Calculated properties

When a neutral Cu vacancy defect in cubic Cu6NbO8 (Fm-3m, cubic) (30-atom cell) is calculated with r2SCAN, the mean outward shift of the defect site's first shell of neighbours is 0.186 Å and the largest shift of a host atom is 0.215 Å.
We ran PBEsol on a neutral Cd-on-Zr antisite in ZrCd (P4/nmm) (36-atom cell, Cd-rich) and found that its formation energy is 0.11 eV.
We ran HISS+SOC on a (001)-oriented surface of monoclinic Bi3GaO6 (P2_1/c, monoclinic) (8.1 Å film) and found that its calculated band gap is 3.58 eV.
We ran vdW-DF on a sheet of InSb3S2Te4 (P1) (1 layer) and found that its electron affinity is 4.82 eV.
We ran HSE06 on Ge substituting for Ga (site 5 of 6) in InGa6P2As5 (Imm2) (1 in 12) and found that its calculated widest gap near the Fermi level is 0.882 eV and its calculated gap between filled and empty levels is 0.000 eV.
We ran PBEsol on the (100) surface of TiVO4 (I41md) (9.7 Å film) and found that its calculated band gap is 0.00 eV.
When a Pd atom occupying an As lattice site in tetragonal Cu3AsSe4 (I-42m, tetragonal) (1 in 4) is calculated with OFR2, the density of states within about 0.4 eV of the Fermi level is 0.467 states/eV per atom.
We ran SevenNet-l3i5 (machine-learned potential) on neutral Cu on the Al site (site 3 of 4) in tetragonal CuAl7 (P4/mmm, tetragonal) (32-atom cell, Al-rich) and found that its formation energy is -0.12 eV.
When orthorhombic BaYAgTe3 (Cmcm, orthorhombic) is calculated with LDA, the calculated band gap is 0.71 eV.
We ran HSE06 on a (10-11) film of RhPt (about 9 Å thick ({533} on the underlying cubic axes)) and found that its density of states within about 0.2 eV of the Fermi level is 1.000 states/eV per atom.
When a (11-20)-oriented surface of trigonal SrLaPd2As2 (P-3m1, trigonal) (6.5 Å film) is calculated with PBEsol, the surface energy is 1.24 J/m2.
When hexagonal NbAuSe2 (P6_3/mmc, hexagonal) is calculated with PBEsol, the volume is 20.5 Å³/atom.
When a Zn atom occupying a Mn lattice site in monoclinic Mn2VPO7 (Cm, monoclinic) (1 in 8) is calculated with r2SCAN+rVV10, the net spin moment of the cell is 35 μB and the largest spin moment on one atom is 4.193 μB.
When monoclinic NaLiH2S2 (C2, monoclinic) is calculated with r2SCAN, the calculated widest gap near the Fermi level is 3.837 eV and the calculated gap between filled and empty levels is 3.837 eV.
When an In atom occupying a Cr lattice site in rhombohedral MgCrF6 (R-3, rhombohedral) (1 in 4) is calculated with LDA+U, the net spin moment of the cell is 5 μB and the largest spin moment on one atom is 1.758 μB.
When Ta3Ni2 (I4/mmm) is calculated with OFR2 (remark: doubtful: it includes the strain energy of another functional's geometry), the formation energy is -0.17 eV/atom.